{"compound": "PbFCl-type BaFCl", "system": "neutral barium vacancy, 24 atoms/cell", "method": "r2SCAN meta-GGA", "net spin moment of the cell [μB]": 2, "largest spin moment on one atom [μB]": 0.283}
{"compound": "YAlO₃ (yttrium orthoaluminate)", "space_group": "R32", "system": "tin substituting for aluminum, site fraction 1/8", "method": "r2SCAN meta-GGA", "net spin moment of the cell [μB]": 1, "largest spin moment on one atom [μB]": 0.150}
{"compound": "Pb3ZrTi2O9", "space_group": "P4mm", "system": "Sb substituting for Pb (site 1 of 3), 1 in 6", "method": "DFT (PBEsol)", "remark": "doubtful", "net spin moment of the cell [μB]": 0.160, "largest spin moment on one atom [μB]": 0.073}
{"compound": "GeSiC₂", "space_group": "P4̄m2", "system": "gallium substituting for germanium, site fraction 1/8", "method": "DFT-LDA", "remark": "doubtful", "net spin moment of the cell [μB]": 0.139, "largest spin moment on one atom [μB]": 0.014}